Calculations on orthorhombic Ga<sub>5</sub>AlP<sub>6</sub> (C222) with HSE06@PBE yield a computed smallest valence-to-conduction band gap at the same k-point of 2.294 eV.
With HSEsol, we obtain for W2Mo2SeS7 (Cm) a computed smallest valence-to-conduction band gap at the same k-point of 1.827 eV.
Calculations on hexagonal ordered W<sub>0.5</sub>Mo<sub>0.5</sub>Te<sub>2</sub> (P-6m2) (-1% (0001) biaxial strain) with GLLB-SC yield a computed smallest valence-to-conduction band gap at the same k-point of 1.301 eV.
Calculations on rhombohedral MgSiO<sub>3</sub> (R32) (+2.4% strain applied along the [1-100] axis) with r²SCAN yield a computed smallest valence-to-conduction band gap at the same k-point of 5.717 eV. Experimentally, unstrained MgSiO3 (enstatite, Pbca) has a band gap of 8.8 eV (300 K, normal-incidence specular reflectance).
With HSE06@PBE, we obtain for a 2D sheet of CdI<sub>2</sub> a computed smallest valence-to-conduction band gap at the same k-point of 3.570 eV.
With GW (G0W0@PBE), we obtain for hexagonal La<sub>2</sub>O<sub>3</sub> a computed smallest valence-to-conduction band gap at the same k-point of 5.851 eV. When La2O3 (C-form, Ia-3) is measured, the optical gap is 5.6 eV (film, onset of strong absorption, UV absorption edge).
Calculations on HfZrO4 (I41/a) with PBEsol yield a computed smallest valence-to-conduction band gap at the same k-point of 4.309 eV.
Calculations on orthorhombic HfGe<sub>3</sub>O<sub>8</sub> (Immm) with HSE06 yield a computed smallest valence-to-conduction band gap at the same k-point of 3.095 eV.
With vdW-DF-cx, we obtain for 4H-GaN (P63mc) (started as P63mc) a computed smallest valence-to-conduction band gap at the same k-point of 1.267 eV. In the lab, GaN (wurtzite, P63mc) shows a band gap of 3.42 eV (300 K).
With LDA, we obtain for BaPbF2Cl2 (R-3m) a computed smallest valence-to-conduction band gap at the same k-point of 3.532 eV.
Calculations on orthorhombic BiF<sub>3</sub> (Pnma) with HSE06@PBE yield a computed smallest valence-to-conduction band gap at the same k-point of 6.769 eV.
With PBE, we obtain for orthorhombic ordered Ga<sub>0.2</sub>Al<sub>0.8</sub>P (Imm2) a computed smallest valence-to-conduction band gap at the same k-point of 1.626 eV.